[PBEsol] ordered CdSnP0.5Sb1.5 (C2), In substitutional on Sn, 1 in 8: substitution energy = 0.11 eV
[PET-OMat-S (machine-learned potential)] CaYCuSTe2 (Cmcm), Na substituting for Ca, 1 in 6: substitution energy = 1.57 eV
[PBEsol] YTaN2 (R-3m), La substituting for Y, 1 in 7: substitution energy = 1.17 eV
[AM05] Ag2HgSe2 (P-1), Au substituting for Ag, 1 in 14 (remark: doubtful: it includes the strain energy of another functional's geometry): substitution energy = 0.00 eV